At the r2SCAN+rVV10 level, Bi substituting for S in Sr2Fe3O3S2 (Pbam) (1 in 8) shows a density of states within about 0.4 eV of the Fermi level of 0.228 states/eV per atom, a spin polarisation near the Fermi level of -58.23 %, a net spin moment of the cell of 47 μB and a largest spin moment on one atom of 3.514 μB.
At the v2-sregTM level, Ge$_{2}$Si$_{5}$C (Amm2, #38) shows a density of states within about 0.4 eV of the Fermi level of 0.090 states/eV per atom.
At the r2SCAN meta-GGA level, a neutral Al vacancy (next to 6 Al, 2 Co, 2 Ir and 4 Ni) in IrCoNiAl3 (Amm2) (24-atom cell) shows a density of states within about 0.4 eV of the Fermi level of 0.318 states/eV per atom, a spin polarisation near the Fermi level of 23.12 %, a net spin moment of the cell of 3.156 μB and a largest spin moment on one atom of 0.994 μB.
According to SOGGA11, the Os$_{\mathrm{Fe}}$ defect (site 3 of 4) in Fe$_{13}$Si$_{3}$ (Pm$\bar{3}$m, #221) (substituted fraction x = 1/26) has a density of states within about 0.4 eV of the Fermi level of 1.064 states/eV per atom, a spin polarisation near the Fermi level of 27.20 %, a net spin moment of the cell of 39.7 μB and a largest spin moment on one atom of 2.370 μB.
According to SOGGA11, Sn substituting for In in PdAu5In2 (Pbam) (1 in 8) has a density of states within about 0.4 eV of the Fermi level of 0.357 states/eV per atom.
At the r2SCAN meta-GGA level, the Ru$_{\mathrm{As}}$ (q = 0) defect in ThCr2Si2-type BaRu$_{2}$As$_{2}$ (25 atoms/cell) shows a density of states within about 0.4 eV of the Fermi level of 0.681 states/eV per atom.
At the r2SCAN+SOC level, Pt$_{3}$Cu$_{16}$Au$_{2}$Zn$_{3}$ (C2, #5) (distant dopant pair) shows a density of states within about 0.4 eV of the Fermi level of 0.329 states/eV per atom.
At the HSE12s level, the Bi$_{\mathrm{As}}$ defect in ordered RhAs$_{0.5}$Sb$_{0.5}$ (P2$_{1}$/c, #14) (25% Bi doping) shows a density of states within about 0.4 eV of the Fermi level of 0.306 states/eV per atom.